## Li2RaSiS4 in I-42m
DFT (PBEsol) results
bulk modulus K: 44 GPa

## VTaSiC3 in P3m1, trigonal
DFT (PBEsol) results
bulk modulus K: 215 GPa

## BiLaLi2SeS3 in Pm, monoclinic
DFT (PBEsol) results
bulk modulus K: 42 GPa

## Ca2Cu4SeO3 in Cm
DFT (PBEsol) results
bulk modulus K: 87 GPa

## Ru3P2 in P-3m1, trigonal
HSE06 hybrid DFT results
bulk modulus K: 259 GPa

## SnSi3O8 in Immm, orthorhombic
PET-OMat-S (machine-learned potential) results
bulk modulus K: 231 GPa

## Al6CoSr in P4/mmm, tetragonal
DFT (PBEsol) results
bulk modulus K: 78 GPa

## CaCuRuGe2 in I-4m2
DFT (PBEsol) results
bulk modulus K: 101 GPa

## AlAg6Mg in P-6m2, hexagonal
MACE-MPA-0 (machine-learned potential) results
bulk modulus K: 77 GPa

## Rh2SrB2N in I4/mmm, tetragonal
HSEsol results
bulk modulus K: 202 GPa

## In3AuNi2 in Cmmm, orthorhombic
MACE-MPA-0 (machine-learned potential) results
bulk modulus K: 88 GPa

## Ca2Au3Ga in Pmm2
HSE06 hybrid DFT results
bulk modulus K: 59 GPa